Computed values

[PBEsol + Boltzmann transport with electron-phonon scattering] orthorhombic TaPd2 [Immm], lattice constants ordered as a < b < c (remark: the same calculation in r2SCAN missed its lab check on Hall coefficients for a constant mean free path; so anisotropic that a polycrystal's value can lie far from the mean): ordinary weak-field Hall coefficient at 295 K (negative if electron-like) (field along a) = 1.92 ×10⁻¹⁰ m³/C, ordinary weak-field Hall coefficient at 295 K (negative if electron-like) (field along b) = -0.328 ×10⁻¹⁰ m³/C, ordinary weak-field Hall coefficient at 295 K (negative if electron-like) (field along c) = 1.16 ×10⁻¹⁰ m³/C, ordinary weak-field Hall coefficient at 295 K (negative if electron-like) (averaged over directions) = 0.915 ×10⁻¹⁰ m³/C, phonon-limited Hall mobility at 295 K (from the means over directions) = 6.8 cm²/(V s)
[r2SCAN+rVV10] polar o-HfO2 co-doped on the cation sublattice with Gd (6.25%) and Nb (6.25%), zero external stress, single Hf28Gd2Nb2O64 SQS cell, concerted ferroelectric switching via tetragonal geometry (remark: not checked against measurements): energy of the reversed state relative to the start, with the dopants left in place = -3.6 meV per formula unit, spontaneous polarization (half the charge switched along c) = 53.7 μC/cm²
[r2SCAN + one-dimensional multiphonon theory with HSE06 coupling] monoclinic InGaZnO4 (IGZO) [P2/m], Ir incorporated on the Ga sublattice (Ir_Ga), cation-ordered cell, M = 1 μB at charge +3, M = 0 μB at charge +2 (remark: one charge would lose its carrier to a band; other routes probably dominate; such values missed their lab check badly, and real capture can be far faster): direct multiphonon capture cross-section at 300 K (electron capture at charge +3) = 2.2e-24 cm²
[r2SCAN+SOC] tetragonal AgSbTe2 (silver antimony telluride) [P4/mmm], structure optimized with r2SCAN (remark: without dispersion, so weakly bound layers or chains may lie too far apart; the lattice has imaginary phonons at 295 K in one or more functionals): product ρλ of resistivity and mean free path (constant mean free path, along a) = 18.8 ×10⁻¹⁶ Ω m², product ρλ of resistivity and mean free path (constant mean free path, along c) = 25.0 ×10⁻¹⁶ Ω m², product ρλ of resistivity and mean free path (constant mean free path, from the conductivity's mean over directions) = 20.5 ×10⁻¹⁶ Ω m²